Calculated properties

La12Fe3In2 (space group I4/mmm) by DFT-r2SCAN -> La 5d PDOS at EF (states/eV/La atom) 0.83, La 4f PDOS at EF (states/eV/La atom) 0.087, Fe 3d PDOS at EF (states/eV/Fe atom) 0.48, In 5s PDOS at EF (states/eV/In atom) 0.020, In 5p PDOS at EF (states/eV/In atom) 0.47
Hf4AgZn (space group P4/mmm) by DFT-r2SCAN -> Hf 5d PDOS at EF (states/eV/Hf atom) 0.55, Ag 4d PDOS at EF (states/eV/Ag atom) 0.044, Zn 3d PDOS at EF (states/eV/Zn atom) 0.013